Computed values

HSE06-D3(BJ)//r2SCAN+rVV10 run on α-cristobalite SiO2(101) with 4.9 OCH3 per nm², etch step (*O)3Si(OCH3) + HCl(g) → (*O)2SiCl(OCH3) + *OH (HCl breaking the Si-O back bond), 1.63 nm² cell (remark: not checked against measurements) finished: E_ads = E(surface + reactant) − E(surface) − E(reactant) = -0.38 eV, reaction energy from separated reactants to product = 1.12 eV, ΔE_rxn (separated reactants → product, best site found) = 0.30 eV